Computed values

cubic magnesium oxide (MgO) (No. 225), gallium–hydrogen complex (Ga_Mg–H_i), charge -1, spin 1/2, about C3v symmetry, nucleus: H with 1 Ga at 1.61 Å and 3 Mg at 1.84 Å, part of the defect, 1.61 Å from the atom with the most spin by HSE06 (remark: this charge is never the stable one) → eigenvalue of A(¹H) closest to zero 194 MHz, middle principal ¹H HFC value by magnitude 194 MHz, largest-magnitude eigenvalue of A(¹H) 198 MHz